{"formula": "the reaction SiHCl3* → SiCl3* + H* on Si-terminated Mo5Si3(110)", "xc": "RPBE//rev-vdW-DF2", "remark": "the saddle is mainly another motion than the bond's breaking; the reactant is unbound in this method, so this means little", "activation energy from the adsorbed reactant [eV]": 0.22}
{"formula": "dissociation step cyclo[CH2CHCHCHCHCH]_ads → C6H6_ads + H_ads on the Mo(321) slab", "xc": "optB88-vdW//rev-vdW-DF2", "remark": "the same calculation in rev-vdW-DF2 missed its lab check", "activation energy from the adsorbed reactant [eV]": 0.26}
{"formula": "the reaction SiHCl2* → SiCl2* + H* on Mo/Si-terminated tetragonal MoSi2(110)", "xc": "r²SCAN+rVV10//rev-vdW-DF2", "remark": "the same calculation in rev-vdW-DF2 missed its lab check", "activation energy from the adsorbed reactant [eV]": 0.26}
{"formula": "the reaction Ru(PF2)* → Ru* + PF2* on Ru(0001)", "xc": "optB88-vdW//rev-vdW-DF2", "remark": "the same calculation in rev-vdW-DF2 missed its lab check; the saddle has no imaginary mode on a rigid slab", "activation energy from the adsorbed reactant [eV]": 0.41}